Simulation summary

We ran DFT-LDA on PbSn₅Se₅S (space group Cm) (remark: doubtful: it includes the strain energy of another functional's geometry) and found that its energy of mixing from PbSn5Se6 and PbSn5S6 in the C2/m structure is 2.327 meV/atom.

We ran HSE on PbSn₅SeS₅ (space group P1) (remark: doubtful: it includes the strain energy of another functional's geometry) and found that its energy of mixing from PbSn5Se6 and PbSn5S6 in the C2/m structure is 2.517 meV/atom.